Computed values

## Ge1 Mg3 Ru8 V4 [#221]
a learned potential, on slabs that it relaxed and DFT didn't results
weighted surface energy ⟨γ⟩ from the Wulff construction (slabs optimised with an ML potential, not with DFT): 2.78 J/m^2
fractional contribution of the dominant facet family to the Wulff surface area, using MLFF-relaxed rather than DFT-relaxed slabs: 62 %
flatness of the equilibrium crystal shape from slabs relaxed with a machine-learning potential rather than DFT: 1
elongation of the equilibrium crystal shape from slabs relaxed with a machine-learned potential rather than DFT: 1
Wulff particle sphericity Ψ (surface slabs relaxed by a machine-learning force field, not DFT): 0.96

## π-ErBO3
r²SCAN results
remark: 4f moments left out
net magnetic moment μ: 0.00 Bohr magnetons per atom